| crystal | case | theory | remark | site-averaged magnitude of C_Q for ¹¹⁵In coordinated to 5 O (3 sites) [MHz] |
|---|---|---|---|---|
| amorphous In-Zn-O with In:Zn = 1:3 | metal with a share of the trapped electrons at interstitial H (charge -1; with two electrons trapped on metals) | r2SCAN meta-GGA | such values missed their lab check, which had only other elements; a learned potential made the glass; most sites may ionize in a larger cell; most sites include a lasting rearrangement of the glass; most sites are probably less stable than at charge +1 | 137 |